Computed values

Q: What does rVV10 give for SnSi2P3 (space group P1)?
A: The Voigt–Reuss–Hill shear modulus is 24.52 GPa, the Hill-averaged Young's modulus is 60.72 GPa, the ω_max(Γ) of the simulation cell is 486.4 cm^-1, the formation energy referenced to the R3m phases of SnP and SiP is 25.43 meV atom⁻¹ and the isotropic Poisson ratio (VRH) is 0.238.

Q: What does SevenNet-l3i5 (machine-learned potential) give for Cs2AgBr (space group P4/mmm)?
A: The Voigt–Reuss–Hill shear modulus is 6.21 GPa, the Hill-averaged Young's modulus is 16.01 GPa, the C11 is 24.12 GPa, the C12 is 5.26 GPa, the C13 is 5.76 GPa and the C33 is 33.87 GPa.

Task: estimate the LDA result for Sr3PbS4 (space group Pm-3m).
Answer: Voigt–Reuss–Hill shear modulus 35.28 GPa, Hill-averaged Young's modulus 88.65 GPa, formation energy referenced to the Fm-3m phases of PbS and SrS -12.21 meV atom⁻¹, isotropic Poisson ratio (VRH) 0.256, longitudinal sound velocity vl (polycrystalline) 4.733 km/s and isotropic aggregate VS 2.709 km/s

Task: estimate the PET-MAD-S 1.6+D3(BJ) (machine-learned potential) result for Ga4Br3Cl (space group Cm, no. 8) (remark: doubtful: it relaxed to a cell whose proportions differ from the given one's by over 8%).
Answer: Voigt–Reuss–Hill shear modulus 12.25 GPa, Hill-averaged Young's modulus 30.14 GPa, ω_max(Γ) of the simulation cell 333.9 cm^-1 and isotropic Poisson ratio (VRH) 0.230

Q: What does PBEsol+D3(BJ) give for RbCd4P2As (space group R-3m)?
A: The Voigt–Reuss–Hill shear modulus is 25.21 GPa, the Hill-averaged Young's modulus is 64.53 GPa, the C11 is 97.90 GPa, the C12 is 44.83 GPa, the C13 is 25.96 GPa and the C33 is 65.52 GPa.

Q: What does GFN1-xTB (tight binding) give for Al3GaPAs2Sb (space group P1, no. 1)?
A: The Voigt–Reuss–Hill shear modulus is 28.22 GPa, the Hill-averaged Young's modulus is 73.99 GPa, the ω_max(Γ) of the simulation cell is 395.4 cm^-1, the formation energy referenced to the I-4 phases of Ga4PAs2Sb and Al4PAs2Sb is -26.22 meV atom⁻¹, the isotropic Poisson ratio (VRH) is 0.311 and the Vickers hardness (empirical model) is 4.262 GPa.

Task: estimate the PET-OMat-S (machine-learned potential) result for Sc2CuAl (space group P4/mmm, no. 123).
Answer: Voigt–Reuss–Hill shear modulus 39.52 GPa, Hill-averaged Young's modulus 102.0 GPa, C11 113.4 GPa, C12 52.24 GPa, C13 74.80 GPa and C33 100.2 GPa

Q: What does PET-OMat-S (machine-learned potential) give for Zr2Cu3Ga (space group R-3m, no. 166)?
A: The Voigt–Reuss–Hill shear modulus is 51.57 GPa, the Hill-averaged Young's modulus is 134.7 GPa, the C11 is 197.7 GPa, the C12 is 82.60 GPa, the C13 is 75.39 GPa and the C33 is 180.4 GPa.

Task: estimate the PET-OMat-S (machine-learned potential) result for NbCoNiSi2 (space group I-4m2, no. 119).
Answer: Voigt–Reuss–Hill shear modulus 88.47 GPa, Hill-averaged Young's modulus 230.2 GPa, C11 280.2 GPa, C12 146.8 GPa, C13 143.6 GPa and C33 306.5 GPa

Q: What does MACE-MPA-0 (machine-learned potential) give for PbSc2RuO6 (space group R3, no. 146)?
A: The Voigt–Reuss–Hill shear modulus is 41.49 GPa, the Hill-averaged Young's modulus is 112.0 GPa, the C11 is 192.9 GPa, the C12 is 113.4 GPa, the C13 is 92.64 GPa and the C33 is 153.7 GPa.

Q: What does PET-MAD-S 1.6 (machine-learned potential) give for W5GeSi4 (space group P4/mmm, no. 123)?
A: The Voigt–Reuss–Hill shear modulus is 78.82 GPa, the Hill-averaged Young's modulus is 212.5 GPa, the C11 is 279.8 GPa, the C12 is 198.1 GPa, the C13 is 215.8 GPa and the C33 is 275.5 GPa.

Q: What does PET-OMAD-S (machine-learned potential) give for LuMoN3 (space group Cmcm, no. 63)?
A: The Voigt–Reuss–Hill shear modulus is 54.28 GPa, the Hill-averaged Young's modulus is 144.4 GPa, the isotropic Poisson ratio (VRH) is 0.330, the longitudinal sound velocity vl (polycrystalline) is 5.127 km/s, the isotropic aggregate VS is 2.580 km/s and the Debye temperature from elastic constants is 368.8 K.

Q: What does SevenNet-0 (machine-learned potential) give for Na3La3S3Te2Se (space group Cm, no. 8)?
A: The Voigt–Reuss–Hill shear modulus is 14.47 GPa, the Hill-averaged Young's modulus is 37.45 GPa, the isotropic Poisson ratio (VRH) is 0.294, the longitudinal sound velocity vl (polycrystalline) is 3.406 km/s, the isotropic aggregate VS is 1.839 km/s and the Debye temperature from elastic constants is 197.5 K.

Task: estimate the SevenNet-0 (machine-learned potential) result for YRu2Zn2C (space group P4/mmm, no. 123).
Answer: Voigt–Reuss–Hill shear modulus 44.42 GPa, Hill-averaged Young's modulus 121.0 GPa, C11 270.0 GPa, C12 121.7 GPa, C13 91.22 GPa and C33 196.2 GPa

Task: estimate the MACE-MPA-0 (machine-learned potential) result for CdHg2Zn2S5 (space group I-4m2, no. 119).
Answer: Voigt–Reuss–Hill shear modulus 20.06 GPa, Hill-averaged Young's modulus 53.81 GPa, C11 90.50 GPa, C12 27.75 GPa, C13 49.65 GPa and C33 74.68 GPa

Q: What does PET-OMat-S (machine-learned potential) give for SnGe2SiS8 (space group P-4, no. 81)?
A: The Voigt–Reuss–Hill shear modulus is 14.13 GPa, the Hill-averaged Young's modulus is 33.37 GPa, the C11 is 33.59 GPa, the C12 is -0.86 GPa, the C13 is 15.74 GPa and the C33 is 38.47 GPa.

Q: What does optB88-vdW give for Tl3Cd2Cl7 (space group I4/mmm, no. 139)?
A: The Voigt–Reuss–Hill shear modulus is 8.39 GPa, the Hill-averaged Young's modulus is 22.91 GPa, the C11 is 52.48 GPa, the C12 is 13.34 GPa and the C13 is 18.38 GPa.

Task: estimate the Stillinger-Weber (force field) result for CdZn3TeSe3 (space group Pm, no. 6).
Answer: Voigt–Reuss–Hill shear modulus 30.97 GPa, Hill-averaged Young's modulus 80.37 GPa, ω_max(Γ) of the simulation cell 320.6 cm^-1, formation energy referenced to the Pmm2 phases of CdZn3Se4 and CdZn3Te4 14.31 meV atom⁻¹, isotropic Poisson ratio (VRH) 0.298 and longitudinal sound velocity vl (polycrystalline) 4.419 km/s

Task: estimate the MACE-MPA-0 (machine-learned potential) result for YTiNO2 (space group I212121, no. 24).
Answer: Voigt–Reuss–Hill shear modulus 84.54 GPa, Hill-averaged Young's modulus 220.7 GPa, isotropic Poisson ratio (VRH) 0.305, longitudinal sound velocity vl (polycrystalline) 7.679 km/s, isotropic aggregate VS 4.066 km/s and Debye temperature from elastic constants 593.1 K

Task: estimate the GGA-PBEsol result for HfZr2N4 (space group Cm, no. 8).
Answer: Voigt–Reuss–Hill shear modulus 119.2 GPa, Hill-averaged Young's modulus 298.3 GPa, ω_max(Γ) of the simulation cell 734.1 cm^-1, formation energy referenced to the C2/m phases of Hf3N4 and Zr3N4 2.030 meV atom⁻¹, isotropic Poisson ratio (VRH) 0.251 and longitudinal sound velocity vl (polycrystalline) 6.918 km/s

Q: What does GGA-PBEsol give for GaAlAsBi (space group P3m1, no. 156)?
A: The Voigt–Reuss–Hill shear modulus is 25.22 GPa, the Hill-averaged Young's modulus is 65.17 GPa, the C11 is 86.01 GPa, the C12 is 38.24 GPa, the C13 is 28.74 GPa and the C33 is 107.5 GPa.

Q: What does PET-MAD-S 1.6 (machine-learned potential) give for IrRhZnSi (space group F-43m, no. 216)?
A: The Voigt–Reuss–Hill shear modulus is 85.81 GPa, the Hill-averaged Young's modulus is 228.7 GPa, the C11 is 328.6 GPa, the C12 is 176.8 GPa, the C44 is 93.13 GPa and the isotropic Poisson ratio (VRH) is 0.332.

Task: estimate the SevenNet-0+D3(BJ) (machine-learned potential) result for In2Ga2TeSe2S (space group Cm, no. 8).
Answer: Voigt–Reuss–Hill shear modulus 11.24 GPa, Hill-averaged Young's modulus 29.34 GPa, ω_max(Γ) of the simulation cell 271.9 cm^-1, formation energy referenced to the Cm phases of In4TeSe2S and Ga4TeSe2S 9.379 meV atom⁻¹ and isotropic Poisson ratio (VRH) 0.306

Task: estimate the PET-OMAD-S (machine-learned potential) result for BaIn2S2Se2 (space group Cccm, no. 66).
Answer: Voigt–Reuss–Hill shear modulus 15.26 GPa, Hill-averaged Young's modulus 38.92 GPa, isotropic Poisson ratio (VRH) 0.275, longitudinal sound velocity vl (polycrystalline) 3.204 km/s, isotropic aggregate VS 1.785 km/s and Debye temperature from elastic constants 192.2 K